Simulation summary

crystal & theory & remark & result \\
\hline
niobium-doped WS$_{2}$ with a dopant concentration of 10^20.65 cm⁻³, annealed at 775 °C after growth at 1100 °C, an anion share of 1 and a hydrogen partial pressure of 10^−3 bar & VASP (PBEsol with hybrid band edges) & hydrogen from H2 or its compound with the anion, whichever gives it the lower chemical potential & decimal logarithm of the hole number density per cubic centimetre 20.65; acceptor ionization energy 0.186 eV; log10 dopant solubility [cm^-3] 20.42; chemical-potential supersaturation 0.160 eV \\
as-grown Ge:Ga (Ga concentration 10^19 cm⁻³, growth at 900 °C) & our DFT code (r2SCAN) & - & decimal logarithm of the hole number density per cubic centimetre 19.01; chemical-potential supersaturation -1.04 eV \\
BAs, doped with 10^17.9 cm⁻³ Be, grown at 700 °C with anion share 0.9 & VASP (PBEsol) & - & decimal logarithm of the hole number density per cubic centimetre 17.77; log10 dopant solubility [cm^-3] 19.44; chemical-potential supersaturation -0.519 eV \\
phosphorus-doped GaSe with a dopant concentration of 10^20.7 cm⁻³, annealed at 500 °C after growth at 500 °C, an anion share of 1 and a hydrogen partial pressure of 10^0 bar & HSE06 defect energies in mass-action equilibrium & - & decimal logarithm of the hole number density per cubic centimetre 18.72; common logarithm of the compensating charge per cubic centimetre 12.71 \\
GaAs with a GaP content of 10% and beryllium doping of 10^15.4 cm⁻³, for a growth temperature of 800 °C and an anion share of 0.55 & HSE (33% exact exchange) defect energies in mass action & - & decimal logarithm of the hole number density per cubic centimetre 15.40; chemical-potential supersaturation -1.64 eV \\
10^20.25 cm⁻³ Ga-doped Si after growth at 1200 °C in 10^−1 bar of hydrogen followed by an anneal at 300 °C & VASP (PBEsol) & - & decimal logarithm of the hole number density per cubic centimetre 20.25; chemical-potential supersaturation -0.0424 eV \\
sodium-doped SnS with a dopant concentration of 10^19.85 cm⁻³, grown at 450 °C and anion share 0.5 & our DFT code (r2SCAN) & - & decimal logarithm of the hole number density per cubic centimetre 19.88; common logarithm of the compensating charge per cubic centimetre 14.26; log10 dopant solubility [cm^-3] 20.37; chemical-potential supersaturation -0.199 eV \\
solid solution of 30 mol% AlAs in GaAs, Zn-doped at a level of 10^19.4 cm⁻³, grown under hydrogen (10^−1 bar, 850 °C, anion share 0.6) and thermally annealed at 400 °C & VASP (PBEsol with hybrid band edges) & - & decimal logarithm of the hole number density per cubic centimetre 19.39; common logarithm of the compensating charge per cubic centimetre 17.39; log10 dopant solubility [cm^-3] 19.90; chemical-potential supersaturation -0.177 eV \\
zinc-doped GaSb with a dopant concentration of 10^17.6 cm⁻³, grown at 500 °C and anion share 0.55 & HSE (33% exact exchange) defect energies with PBEsol corrections in mass action & - & decimal logarithm of the hole number density per cubic centimetre 17.59 \\
B-doped diamond (C) with a dopant concentration of 10^19 cm⁻³, annealed at 600 °C after growth at 1100 °C and a hydrogen pressure of 10^−1 bar & VASP (PBEsol) & hydrogen from H2 or its compound with the anion, whichever gives it the lower chemical potential & decimal logarithm of the hole number density per cubic centimetre 17.73; log10 dopant solubility [cm^-3] 19.41; chemical-potential supersaturation -0.200 eV \\
aluminum-doped 4H-SiC with a doping concentration of 10^18.25 cm⁻³, annealed at 1200 °C after growth at 1300 °C, an anion share of 1 and a hydrogen pressure of 10^−1 bar & VASP (PBEsol) & hydrogen from H2 or its compound with the anion, whichever gives it the lower chemical potential & decimal logarithm of the hole number density per cubic centimetre 17.64; chemical-potential supersaturation -0.796 eV \\
beryllium-doped GaAs with a dopant concentration of 10^19.2 cm⁻³, grown at 950 °C and anion share 0.5 & our DFT code (r2SCAN) & - & decimal logarithm of the hole number density per cubic centimetre 19.20; common logarithm of the compensating charge per cubic centimetre 13.61; log10 dopant solubility [cm^-3] 20.73; chemical-potential supersaturation -0.860 eV \\